Calculated properties

Task: estimate the DFT-r2SCAN result for FeRu7 (Fm-3m).
Answer: mean density of states in a window of roughly ±0.2 eV centred on EF 0.945 states/eV per atom, DOS spin polarization near EF -2.19 % and largest local magnetic moment (spin contribution) 2.753 μB

Q: What does evGW0@PBEsol give for Ba4Zn2PNAs2 (Pm) (-0.5% biaxial strain in the (001) plane)?
A: The calculated direct band gap is 1.111 eV.

Q: What does PET-OMat-S (machine-learned potential) give for Hg2InAlCl4 (Cm) (remark: doubtful: it relaxed to a cell whose proportions differ from the given one's by over 8%)?
A: The arithmetic mean of the Voigt and Reuss shear moduli is 1.79 GPa, the E_VRH is 4.69 GPa, the VRH Poisson's ratio is 0.311, the longitudinal wave velocity of the polycrystalline aggregate is 1.299 km/s, the polycrystalline transverse sound velocity is 0.680 km/s and the Debye temperature ΘD from the average sound velocity is 68.09 K.

Q: What does DFT-PBEsol give for hcp elemental iron (P63/mmc) (spins 120° spiral)?
A: The unit-cell parameter a is 2.428 Å, the lattice constant c is 3.836 Å, the density is 9.469 g cm⁻³ and the ⟨dNN⟩ is 2.376 Å.
Experimentally, Fe (α, Im-3m) has a density of 7.87 g/cm³.

Q: What does HSE06+D3 give for C7H4Br2O (P21/m) (-1.5% biaxial strain in the (010) plane)?
A: The longest H–neighbour distance in the first coordination sphere is 1.084 Å and the strain component in the direction normal to (010) is 0.872 %.

Q: What does r2SCAN+rVV10 give for Ta2NbReSe8 (Pmm2)?
A: The formation energy from the elements is -0.84 eV/atom.

Q: What does DFT-r2SCAN give for V4AuAlSi2 (P-6m2)?
A: The density is 6.552 g cm⁻³, the ⟨dNN⟩ is 2.432 Å, the unit-cell parameter a is 3.272 Å, the lattice constant c is 13.22 Å and the ⟨d⟩ from the Si site to its 6 NNs is 2.350 Å.

Q: What does WC give for Fe2PtNi5 (Cmmm)?
A: The magnetic moment per atom is 1.19 μB per atom.

Task: estimate the PET-OMat-S (machine-learned potential) result for MnCrP2 (P63/mmc) (remark: without LO-TO splitting).
Answer: maximum zone-center phonon frequency (no LO-TO splitting) 446 cm-1

Q: What does DFT-PBEsol give for MgPb3Se2Te2 (R3m) (-1% biaxial strain in the (10-10) plane)?
A: The atomic volume is 28.6 Å3/atom.

Q: What does MACE-MPA-0 (machine-learned potential) give for In3Al4P4Sb3 (R3m) (remark: without LO-TO splitting)?
A: The maximum zone-center phonon frequency (no LO-TO splitting) is 386 cm-1.

Q: What does WC give for LuMgSn2 (P4/nmm)?
A: The mean density of states in a window of roughly ±0.2 eV centred on EF is 0.492 states/eV per atom.